DFT results

Mo(110) with 8.0 F per nm² on its terrace, etch step *MoO2F + *F → MoO2F2(g) (the Mo is an adatom, and takes F from the terrace), 1.12 nm² cell
functional: RPBE//r2SCAN+rVV10
remark: not checked against measurements
energy of reaction with the products at infinite separation: 1.37 eV
reaction energy excluding product desorption: 0.50 eV
desorption energy of the volatile product: 0.87 eV
energy change to the adsorbed product in its lowest-energy binding mode found: 0.10 eV
desorption energy of the gaseous product from its lowest adsorbed form found: 1.27 eV

amorphous SiO2 with 4.1 OH per nm², reaction O-H* + O-Sn(NMe2)3* → (O)2Sn(NMe2)2* + HNMe2 (later ligand exchange; following O-H* + Sn(NMe2)4 → O-Sn(NMe2)3* + HNMe2; the grafted Sn is bonded to one O of the surface), 1.45 nm² cell
functional: RPBE//r2SCAN+rVV10
remark: not checked against measurements; one patch of a glass that a learned potential made
E_rxn to fully separated products: -0.23 eV
surface reaction energy excluding product desorption: -0.27 eV
desorption energy of the gas-phase product: 0.03 eV

amorphous Si3N4 surface with 4.3 F/nm² and 4.3 NH/nm², etch step (*N)3SiF + COF2(g) → (*N)2SiF2 + *N(COF) (COF2 breaking the Si-N back bond), at the Si atom initially bonded to one F (1.58 Å) and three N (1.73, 1.77, 1.80 Å), 1.77 Å bond cleaved, 1.16 nm² surface cell
functional: HSE06-D3(BJ)//r2SCAN+rVV10
remark: not checked against measurements; its edge-sharing tetrahedra may be unusually reactive; one patch of a glass that a learned potential made; one site of one small amorphous model; the surface is metastable, as it has a lower form
reaction energy from separated reactants to product: -1.20 eV

the reaction SiIOC(CH3)(CHC(CH3)(O))* → acac* + SiI* on Si-terminated PtSi(011) (axes b < a < c), acac: acetylacetonate
functional: r2SCAN+rVV10//rev-vdW-DF2
remark: not checked against measurements
reaction energy for separately adsorbed reactants and products: 0.78 eV

splitting of chemisorbed CHNH2 into adsorbed CNH2 and a hydrogen adatom on Al-terminated Al3Ta(110)
functional: optB88-vdW//rev-vdW-DF2
remark: not checked against measurements
reaction energy for separately adsorbed reactants and products: 0.78 eV

low-k organosilicate glass (SiCOH) with a 1:3 CH3:Si ratio (Si30C10O55H30 supercell), reaction Si-CH3 + H2 → Si-H + CH4 of one molecule with one Si-CH3 bond, single site chosen for a low-energy product: bond length 1.83 Å, Si under attack with 3 O and 1 C neighbors, departing C with 3 H and 1 Si neighbors and angles to the bond of 110°, 111° and 112°
functional: r2SCAN+rVV10
remark: this method missed its lab check on reaction energies; the glass is a bond-switching model
energy of reaction (referenced to the free gas and pristine glass, with the byproduct desorbed to the gas phase, negative when favorable): -0.12 eV

the reaction IrCl(CO)2* → IrCl(CO)* + CO* on Ir(111) precovered with 3.9 CO per nm², 1.03 nm² cell
functional: rev-vdW-DF2
remark: this method puts whole depositions too far uphill
reaction energy for separately adsorbed reactants and products: -0.12 eV

amorphous Al2O3 surface bearing 7.2 OH groups per nm², reaction O-H* + Ru(PhEt)(Et-chd) → O-Ru(PhEt)(Et-chd·H)* (Ru(PhEt)(Et-chd) = (1-ethyl-1,4-cyclohexadiene)(ethylbenzene)ruthenium), 1.11 nm² supercell
functional: r2SCAN+rVV10
remark: not checked against measurements; one patch of a glass that a learned potential made; the slab has a lower form
adsorbed-product state energy with respect to the isolated reactants: -0.38 eV

reaction Ru(C6H6)(chd)* → Ru(cyclo[CH2CHCHCHCHCH])(C6H6)* + H* on Al-terminated RuAl(100), chd: 1,3-cyclohexadiene
functional: rev-vdW-DF2
remark: this method puts whole depositions too far uphill
reaction energy for separately adsorbed reactants and products: -1.12 eV

reaction RuCp2* + H* → Ru(Cp)* + CpH* on Ru(0001)
functional: r2SCAN+rVV10//rev-vdW-DF2
remark: this method puts whole depositions too far uphill
reaction energy for separately adsorbed reactants and products: -1.69 eV

surface decomposition of CH3CHCH* to CH2CHCH* + H* on the Si termination of tetragonal-phase WSi2(112)
functional: optB88-vdW//rev-vdW-DF2
remark: not checked against measurements
reaction energy for separately adsorbed reactants and products: -0.29 eV

surface reaction AlFI* → AlF* + I* on the Al-terminated γ-TiAl(110) surface
functional: r2SCAN+rVV10//rev-vdW-DF2
remark: this method puts whole depositions too far uphill; the slab's lower magnetic state isn't used
reaction energy for separately adsorbed reactants and products: 0.33 eV

the reaction SiCl3CH3* → CH3* + SiCl3* on Cu(111)
functional: rev-vdW-DF2
remark: not checked against measurements
reaction energy for separately adsorbed reactants and products: 0.49 eV

clean TiN(100) surface, reaction MoOCl4 → MoOCl3* + Cl*, 1.16 nm² supercell
functional: RPBE//r2SCAN+rVV10
remark: not checked against measurements; other bonds change too
adsorbed-product state energy with respect to the isolated reactants: -3.50 eV

elementary step HCO* → CH* + O* on β-Mo2N(001) (Mo/N termination)
functional: r2SCAN+rVV10//rev-vdW-DF2
remark: not checked against measurements
reaction energy for separately adsorbed reactants and products: -0.98 eV

H-covered Ge(110), reaction SiH3(g) + H* → SiH4(g) (abstraction by a radical) at a surface Ge atom, 1.36 nm² cell
functional: HSE06-D3(BJ)//r2SCAN+rVV10 with a ωB97M-V cluster correction
remark: not checked against measurements
E_rxn (separated products vs. separated reactants): -0.95 eV
energy of reaction from isolated reactants to adsorbed products, before any product desorbs: -1.14 eV
desorption energy of the gas-phase product: 0.19 eV